crystal, symmetry, system, theory, remark, result
Ge9Si5, No. 8, "neutral Si self-interstitial (Si_i), 42-atom supercell, Si-rich conditions", r2SCAN+rVV10, doubtful: it includes the strain energy of another functional's geometry, formation energy 4.43 eV
La2Rh2Ga, No. 64, "(1 1 0) slab, 10.1 Å slab", SG4, doubtful: it includes the strain energy of another functional's geometry, surface energy per unit area 1.29 J/m^2
SrSiAs2, I-42d, "(110) surface, 7.5 Å film", GGA-PBEsol, -, E_vac − E_VBM 4.30 eV
Si5C, No. 115, "B incorporated on the C sublattice (BC), substitution level 1/8", HSE, doubtful, energy of substitution -0.24 eV
ZrNi2Al5, I4/mmm, "Hf substituting for Zr, 1 in 5", HSE, -, energy of substitution 0.45 eV
CsCl-type OsAl, -, "(1 1 0) slab, 10.6 Å slab", GGA-PBEsol, -, surface energy per unit area 2.72 J/m^2
RuCo2Ni2Al5, No. 8, "(11-20) slab, 6.1 Å slab", HSE, -, density of states within about 0.2 eV of the Fermi energy 0.249 states/eV per atom; spin polarization near the Fermi level 4.15 %; maximum atom-resolved spin moment 1.683 μB
wolframite-type MgWO4, No. 13, "As incorporated on the O sublattice (AsO) (next to 1 W), substitution level 1/16", HSE, -, cell length a 4.868 Å; b 6.377 Å; c-axis length 4.930 Å; ⟨dNN⟩ at the dopant site 1.981 Å; volume change per atom 14.51 %
Co7Al, Fm-3m, "Ga substituting for Co (next to 12 Co), 1 in 28", r²SCAN, doubtful, net spin magnetization integrated over the cell 44.19 μB
IrPd3Ge2Si2, No. 6, -, r2SCAN+SOC, -, density of states within about 0.4 eV of the Fermi energy 0.246 states/eV per atom
Sc5Co, No. 12, -, PET-OMat-S (machine-learned potential), -, formation energy from the elements -0.10 eV per atom
TaNi2Si2, No. 69, -, GGA-PBEsol, -, density of states within about 0.4 eV of the Fermi energy 0.513 states/eV per atom